DFT results

- TiV<sub>4</sub>Pt<sub>5</sub> intermetallic (space group P4/mmm), (1 1 0) face, film thickness 3.8 Å: r2SCAN+D3(BJ) work function 4.58 eV
- Nb2Cu (space group I4/mcm), (101) surface, 5.7 Å film: v2-sregTM work function 4.17 eV
- Zr<sub>2</sub>RhAu<sub>6</sub> intermetallic (space group C2/m), (0 0 1) face, film thickness 12.5 Å: DFT (LDA) work function 5.05 eV
- ZrHf<sub>4</sub>S<sub>8</sub>Te<sub>2</sub>, point defect Cl<sub>S</sub> (site 2 of 4) in a sheet, site fraction 1/24: DFT-r2SCAN work function 4.93 eV
- TaNb<sub>2</sub>Al intermetallic (space group P4/mmm), (1 1 0) face, film thickness 7.2 Å: DFT-HSE06 work function 4.85 eV
- titanium silicide Ti<sub>2</sub>Si (space group I4/mcm), (1 0 0) face, film thickness 15.2 Å: DFT-r2SCAN work function 2.91 eV
- Ta<sub>2</sub>WCo<sub>9</sub> intermetallic (space group P-3m1), (0001) face, film thickness 6.2 Å: PBEsol+SOC work function 4.97 eV
- Ta<sub>6</sub>Nb intermetallic (space group C2/m), (1 0 0) face, film thickness 5.1 Å: DFT-r2SCAN work function 4.11 eV